We ran r2SCAN+U on LiTl2MnF6 (I4/mmm) and found that its nearest-neighbour Mn–F distance is 1.87 Å, its nearest-neighbour Li–F distance is 1.98 Å and its nearest-neighbour Tl–F distance is 2.92 Å.
We ran r2SCAN on SrLa2WO7 (P2_1/c) and found that its E_form is -3.3 eV atom⁻¹.
We ran r2SCAN+rVV10 on IrSe2F (R3m) and found that its m_h* (ab plane) is 1.4 m_e and its hole effective mass along [001] is 2.9 m_e.
When Au3TaTe4 (P-43m) is calculated with r2SCAN with spin–orbit coupling, the Δ_SO is 0.25 eV, the magnitude of the valence-band spin splitting is 1 meV and the spin-orbit-induced spin splitting in the conduction band is 0.00 meV.
When Hf2ZrTiN (P4/mmm) is calculated with r2SCAN, the DOS at the Fermi level (SOC included) is 0.56 per eV per atom and the binding energy per atom relative to free atoms (SOC included) is 6.19 eV atom⁻¹.
When Mg4Pt2InGe (P-6m2) is calculated with r2SCAN, the (ρλ)_max (worst transport axis) is 229 ×10⁻¹⁶ Ω m².
We ran r2SCAN on the 119Sn Mössbauer spectrum of Pd7SnBi2P2 (I4/mmm) and found that its isomer shift at Sn nuclei (CaSnO3 or SnO2 standard) is 1.70 mm/s, its QS(Sn) is -0.29 mm/s, its EFG V_zz (Sn) is 3.47 ×10²¹ V/m² and its electric field gradient asymmetry η at the tin nucleus is 0.00.
We ran r2SCAN on EuMn4Al8 (I4/mmm) and found that its europium 5d occupation number per atom is 2.4, its band center ε_5d − E_F of occupied Eu states is -2.59 eV, its europium 4f occupation number per atom is 6.7, its band center ε_4f − E_F of occupied Eu states is -0.46 eV, its manganese 3d occupation number per atom is 5.8 and its band center ε_3d − E_F of occupied Mn states is -2.37 eV.
We ran r2SCAN+rVV10 on LiPbGdSe3 (C2/m) and found that its average QTAIM charge of Li is 0.90 e, its average QTAIM charge of Pb is 1.03 e, its average QTAIM charge of Gd is 1.84 e and its average QTAIM charge of Se is -1.25 e.
We ran r2SCAN+U shifted to the HSE06 gap on Mn5V4O12 (C2/c) and found that its refractive index n_b at 589 nm is 2.51, its n(589 nm) nearly ⊥ ab is 2.70 and its real part of the refractive index at 589 nm with the electric field 3° off the a axis is 2.91.
We ran r2SCAN on CdIn2GeN4 (I-42m) and found that its shear modulus μ is 63.3 GPa, its Young's modulus is 166 GPa, its Poisson coefficient is 0.32, its ρ is 6.83 g/cm3, its bulk modulus under hydrostatic loading is 150 GPa and its universal elastic anisotropy index is 1.3.
When La4SiAsTe2 (P2/m) is calculated with r2SCAN+rVV10, the volume per atom is 32 A^3/atom.
We ran r2SCAN on RhCu2 (P-3m1) and found that its absorptive part of the interband relative permittivity at 0.5 eV is 59, its absorptive part of the interband relative permittivity at 0.75 eV is 55, its absorptive part of the interband relative permittivity at 1 eV is 52, its absorptive part of the interband relative permittivity at 1.25 eV is 40, its absorptive part of the interband relative permittivity at 1.5 eV is 29 and its absorptive part of the interband relative permittivity at 2 eV is 19.
When FrF3 (P212121) is calculated with r2SCAN, the average QTAIM charge of Fr is 0.97 e and the average QTAIM charge of F is -0.32 e.
When NiRh5Zn6 (Immm) is calculated with r2SCAN, the nickel 3d occupation number per atom is 9.0, the band center ε_3d − E_F of occupied Ni states is -1.28 eV, the rhodium 4d occupation number per atom is 8.7, the band center ε_4d − E_F of occupied Rh states is -2.00 eV, the zinc 3d occupation number per atom is 10 and the band center ε_3d − E_F of occupied Zn states is -6.79 eV.
When Sc3Mg3Ag2 (Pmmm) is calculated with r2SCAN, the distance between nearest magnesium atoms is 2.95 Å, the nearest-neighbour Sc–Ag distance is 2.96 Å and the nearest-neighbour Sc–Mg distance is 2.98 Å.
We ran r2SCAN on W4Cr9 (R-3m) and found that its shear modulus μ is 105 GPa, its Young's modulus is 278 GPa, its Poisson coefficient is 0.32, its ρ is 11.8 g/cm3, its bulk modulus under hydrostatic loading is 265 GPa and its universal elastic anisotropy index is 0.25.
When Ba2Pt6ZnP (R-3m) is calculated with r2SCAN, the (ρλ)_max (worst transport axis) is 66.8 ×10⁻¹⁶ Ω m².
When CuPt3O6 (Cmmm) is calculated with r2SCAN, the magnetization M is 0.1 μ_B/atom.
When NbTe2 (P-6m2) is calculated with HSE06, the maximum absolute local magnetic moment on Nb (atomic-sphere integration) is 0.70 μB.
We ran r2SCAN on AgBi3O6 (P2/m) and found that its shear modulus μ is 32.5 GPa, its Young's modulus is 86.7 GPa, its Poisson coefficient is 0.33, its ρ is 9.01 g/cm3, its bulk modulus under hydrostatic loading is 77.2 GPa and its universal elastic anisotropy index is 1.7.
When Li2CuTaS4 (Pmn21) is calculated with r2SCAN with spin–orbit coupling, the magnitude of the valence-band spin splitting is 47 meV, the linear-in-k valence-band spin-splitting parameter is 0.22 eV Å, the spin-orbit-induced spin splitting in the conduction band is 6 meV and the conduction-band spin-splitting coefficient α is 0.16 eV Å.
When YPd6Al (P4/mmm) is calculated with r2SCAN, the average QTAIM charge of Y is 1.73 e, the average QTAIM charge of Pd is -0.57 e and the average QTAIM charge of Al is 1.68 e.
We ran r2SCAN on Sc2Ru4Ga3 (C2/m) and found that its incompressibility is 164 GPa.
When RbCoIrS3 (P21/m) is calculated with r2SCAN, the rubidium 4p occupation number per atom is 6.0, the centroid of the occupied Rb 4p PDOS (E_VBM = 0) is -11.64 eV, the cobalt 3d occupation number per atom is 7.6, the centroid of the occupied Co 3d PDOS (E_VBM = 0) is -2.71 eV, the iridium 5d occupation number per atom is 7.6 and the centroid of the occupied Ir 5d PDOS (E_VBM = 0) is -3.07 eV.
When ZrTeS (Pm) is calculated with r2SCAN+rVV10, the zirconium 4d occupation number per atom is 2.9, the tellurium 5s occupation number per atom is 1.8, the band center ε_5s − E_F of occupied Te states is -11.06 eV, the tellurium 5p occupation number per atom is 4.2, the band center ε_5p − E_F of occupied Te states is -2.61 eV and the sulfur 3p occupation number per atom is 4.6.
When Y2Rh6P (Fm-3m) is calculated with r2SCAN, the EFG V_zz (Y) is 0.00 ×10²¹ V/m², the EFG V_zz (Rh) is -1.59 ×10²¹ V/m², the electric field gradient asymmetry η at the rhodium nucleus is 0.00 and the EFG V_zz (P) is 0.00 ×10²¹ V/m².
We ran r2SCAN+rVV10 on Na2Pb3PaSe6 (C2/m) and found that its Pa spin moment magnitude (with SOC) is 0.91 μB and its total spin moment M_spin with spin–orbit coupling (SOC) is 0.94 μB per formula unit.
We ran r2SCAN on RhPd6Au (P4/mmm) and found that its shear modulus μ is 62.0 GPa, its Young's modulus is 167 GPa, its Poisson coefficient is 0.35, its ρ is 12.8 g/cm3, its bulk modulus under hydrostatic loading is 185 GPa and its universal elastic anisotropy index is 0.58.
We ran r2SCAN+rVV10 on Fr3Rb2Br5 (C2/m) and found that its volume per atom is 46 A^3/atom.
When VCr2Ru5 (Fmm2) is calculated with r2SCAN, the elastic stiffness constant C44 is 91.1 GPa, the elastic stiffness constant C55 is 116 GPa and the elastic stiffness constant C66 is 117 GPa.
When Y4PdIn3 (P4/mmm) is calculated with r2SCAN, the real relative permittivity (n² − k²) at 633 nm is 1.5 and the imaginary permittivity ε″ at 633 nm is 18.